First-principles data

## borosilicate glass with four B to 15 Si (modelled as Si30B8O72), reaction B-O + H2 → B-H + H-O of one molecule with one B-O bond, at one 1.37 Å bond picked for a low transition state, with the attacked B bonded to 3 O, and the leaving O to 1 B and 1 Si at an angle of 124° to the bond, in the product
r2SCAN+rVV10 results
remark: the glass is a bond-switching model
QTAIM charge of the attacked B center: 2.27 e
atoms-in-molecules (AIM) net charge of the leaving oxygen: -1.45 e
net atomic charge of the molecule's attacking H from Bader analysis: -0.64 e
atoms-in-molecules (AIM) net charge of the transferred hydrogen: 0.66 e